Simulation summary

When MgCoNi2B (P4/mmm) is calculated with DFT-LDA, the atomic volume is 11 A^3/atom. When Pt3Al (Pm-3m) (+1.6% biaxial strain in the (110) plane) is calculated with LAK, the N(E) within ~0.2 eV of E_F is 0.700 states/eV per atom, the average Fermi velocity is 3.861 10⁵ m/s, the strain energy per atom is 8.220 meV/atom and the ⟨σ_∥⟩ (tension positive) is 5.336 GPa. We ran HSE06 hybrid DFT on Pt3Cu2 (R-3m) (remark: without LO-TO splitting) and found that its highest optical phonon frequency at Γ is 238 cm⁻¹. We ran DFT (PBEsol) on CuBGeS4 (I-4) and found that its lowest zone-center optical phonon frequency (negative if imaginary) is 112.0 cm⁻¹, its ε_∞ (isotropic average) is 8.672 and its n_∞ (orientational average) is 2.945.